{"compound": "Sr2ZnTe2F2", "space_group": "#115", "system": "+3.6% biaxial strain in (100), no Poisson relaxation", "method": "DFT (r2SCAN)", "theoretical minimum vertical band gap [eV]": 1.819}
{"compound": "LiRbKSb", "space_group": "#216", "method": "HSEsol", "theoretical minimum vertical band gap [eV]": 0.861}
{"compound": "ordered Mg0.8Hg0.2S0.4Se0.6", "space_group": "#160", "system": "applied [11-20]–[0001] shear of +3.6%", "method": "hybrid DFT (HSE06)", "theoretical minimum vertical band gap [eV]": 1.688, "ΔE vs. the undeformed cell [meV atom⁻¹]": 1.646, "shear stress [GPa]": 0.576}
{"compound": "In2AlP2As", "space_group": "#8", "method": "mBJ", "theoretical minimum vertical band gap [eV]": 1.733}
{"compound": "BaLuO6Cl", "space_group": "P312", "method": "DFT-LDA", "theoretical minimum vertical band gap [eV]": 1.060}
{"compound": "RbLuO2", "space_group": "#194", "method": "hybrid DFT (HSE06)", "theoretical minimum vertical band gap [eV]": 5.171}
{"compound": "Mg2STe", "space_group": "P3m1", "system": "-3% uniaxial strain along [0001]", "method": "sX-LDA", "theoretical minimum vertical band gap [eV]": 2.137, "ΔE vs. the undeformed cell [meV atom⁻¹]": 4.177, "σ (uniaxial, tension positive) [GPa]": -1.673}
{"compound": "Hf2SnS2Se4", "space_group": "#156", "system": "+2% [11-20] uniaxial strain, lateral dimensions fixed", "method": "HSE06+D3(BJ)", "theoretical minimum vertical band gap [eV]": 2.016, "ΔE vs. the undeformed cell [meV atom⁻¹]": 3.805, "σ (uniaxial, tension positive) [GPa]": 2.577}
{"compound": "ScSiTe3", "space_group": "#162", "method": "QSGW", "theoretical minimum vertical band gap [eV]": 2.048}
{"compound": "MgCdSe2", "space_group": "R3m", "method": "DFT (PBEsol)", "theoretical minimum vertical band gap [eV]": 1.128}
{"compound": "aluminium oxychloride (AlOCl)", "space_group": "#59", "method": "HSE06+D3(BJ)", "theoretical minimum vertical band gap [eV]": 7.774}
{"compound": "SrCu2SiSSe3", "space_group": "#1", "method": "DFT (PBEsol)", "theoretical minimum vertical band gap [eV]": 1.271}
{"compound": "rutile germania", "space_group": "#136", "system": "+2% [001] uniaxial strain, lateral dimensions fixed", "measured": "unstrained GeO2 (rutile, P42/mnm): band gap = 4.68 eV", "method": "QSGW", "theoretical minimum vertical band gap [eV]": 4.806}
{"compound": "HgZn5S6", "space_group": "#21", "method": "hybrid DFT (HSE06)", "theoretical minimum vertical band gap [eV]": 2.637}
{"compound": "Ca3NbN3", "space_group": "Cmcm", "method": "hybrid DFT (HSE06)", "theoretical minimum vertical band gap [eV]": 1.193}
{"compound": "potassium bismuthide (K3Bi)", "space_group": "#194", "system": "at the lattice parameters of K3Sb", "method": "HSE06@PBE", "theoretical minimum vertical band gap [eV]": 0.705}
{"compound": "K4GaBr5", "space_group": "#79", "system": "(001) biaxial strain, ε = +2%", "method": "WC", "theoretical minimum vertical band gap [eV]": 3.355}
{"compound": "B3N2P", "space_group": "R32", "method": "SCAN0", "theoretical minimum vertical band gap [eV]": 4.040}
{"compound": "Ge2C", "space_group": "#119", "method": "hybrid DFT (HSE06)", "remark": "doubtful", "theoretical minimum vertical band gap [eV]": 0.393}
{"compound": "ordered Na0.5Li1.5BeS2", "space_group": "#8", "system": "at 8 GPa", "method": "DSH", "theoretical minimum vertical band gap [eV]": 5.989}
{"compound": "chalcopyrite zinc germanium arsenide", "system": "(001) biaxial strain, ε = +3.6%", "measured": "unstrained ZnGeAs2 (chalcopyrite, I-42d): band gap = 1.15 eV (at Γ)", "method": "hybrid DFT (HSE06)", "theoretical minimum vertical band gap [eV]": 0.558, "ΔE vs. the undeformed cell [meV atom⁻¹]": 18.85, "half-trace of the in-plane stress tensor (compression negative) [GPa]": 3.511}
{"compound": "ZnSiN2", "space_group": "R-3m", "system": "+1% uniaxial strain along [0001]", "method": "WC", "theoretical minimum vertical band gap [eV]": 2.791}
{"compound": "InAl2S3", "space_group": "#12", "method": "rVV10", "theoretical minimum vertical band gap [eV]": 1.625}
{"compound": "Zn3SSe2", "space_group": "#156", "method": "hybrid DFT (HSE06)", "theoretical minimum vertical band gap [eV]": 2.557}
{"compound": "LaAgF4", "space_group": "P4/mmm", "method": "hybrid DFT (HSE06)", "theoretical minimum vertical band gap [eV]": 4.876, "median optical excitation energy [eV]": 13.75}
{"compound": "ordered Al0.25Ga0.75P", "space_group": "#156", "system": "applied [0001]–[1-100] shear of +5.4%", "method": "DFT (PBEsol)", "theoretical minimum vertical band gap [eV]": 1.337}
{"compound": "MgCu2SiTe3Se", "space_group": "#8", "method": "WC", "theoretical minimum vertical band gap [eV]": 0.607}
{"compound": "Zn2SeTe", "space_group": "Pmm2", "measured": "ZnSe0.5Te0.5 (alloy, F-43m): band gap = 2.12 eV", "method": "ωB97X", "theoretical minimum vertical band gap [eV]": 6.172}
{"compound": "MgPb3Sn2Se6", "space_group": "#156", "system": "applied [11-20]–[1-100] shear of +1.8%", "method": "hybrid DFT (HSE06)", "theoretical minimum vertical band gap [eV]": 0.384}
{"compound": "Ag2LaYSe4", "space_group": "#10", "system": "at the lattice parameters of Na2LaYSe4", "method": "hybrid DFT (HSE06)", "theoretical minimum vertical band gap [eV]": 2.788}
{"compound": "tetragonal calcium tungsten oxide", "system": "-1.5% uniaxial strain parallel to [001]", "method": "DD-RSH-CAM", "theoretical minimum vertical band gap [eV]": 7.477}
{"compound": "Mg5OTe4", "space_group": "#119", "method": "DFT-LDA", "theoretical minimum vertical band gap [eV]": 1.987}